Q: What does HSE06 give for RbIF (space group I4/mmm)?
A: The theoretical band gap is 2.44 eV.

Q: What does HSEsol give for a (11-20)-oriented surface of rhombohedral calcium magnesium telluride (Ca$_{4}$MgTe$_{5}$) (space group R-3m, rhombohedral) (6.6 Å thick)?
A: The theoretical band gap is 1.54 eV.

Task: estimate the PBEsol result for monoclinic lithium osmium oxide (Li$_{3}$OsO$_{4}$) (space group C2/m, monoclinic) (remark: not the ground state).
Answer: theoretical band gap 0.00 eV

Q: What does HISS give for a (110) film of Ti$_{3}$Sn intermetallic (slab thickness of about 10 Å)?
A: The theoretical band gap is 0.00 eV.

Q: What does HSEsol+SOC give for a (110)-oriented surface of tetragonal Ti$_{2}$MoAl intermetallic (space group P4/mmm, tetragonal) (11.4 Å thick)?
A: The theoretical band gap is 0.00 eV.

Task: estimate the HSE06 result for NaNbO3 (space group Pm-3m).
Answer: theoretical band gap 3.01 eV
When NaNbO3 (Pm-3m) is measured, the optical gap is 3.29 eV (cubic, powder, polymerised gel synthesis, UV-visible absorption).

Q: What does HISS give for a (110) film of gold tin antimonide (Au$_{3}$Sn$_{2}$Sb) (approximately 13 Å thick, indexed in the ordered unit cell, with In on the outermost Sn sites)?
A: The theoretical band gap is 0.00 eV.

Q: What does HSE06 give for the (110) tetragonal NOTi$_{4}$ surface (space group I4$_{1}$md, tetragonal) (12.3 Å thick)?
A: The theoretical band gap is 0.00 eV.

Task: estimate the r2SCAN result for tetragonal neptunium iridium silicide (NpIr$_{2}$Si$_{2}$) (space group P4/nmm, tetragonal) (remark: not the ground state).
Answer: theoretical band gap 0.00 eV

Q: What does TASK give for a (100)-oriented surface of orthorhombic gallium aluminum antimonide (Ga$_{2}$AlSb$_{3}$) (space group Cmc2$_{1}$, orthorhombic) (13.0 Å thick)?
A: The theoretical band gap is 1.63 eV.

Task: estimate the HSE06 result for a (110)-oriented surface of tetragonal Fe$_{5}$GaAl$_{4}$ intermetallic (space group P4/mmm, tetragonal) (4.0 Å thick).
Answer: theoretical band gap 0.00 eV

Task: estimate the HSE06 result for a (11-20)-oriented surface of trigonal PdNiAuIn$_{2}$ intermetallic (space group P3m1, trigonal) (8.7 Å thick).
Answer: theoretical band gap 0.00 eV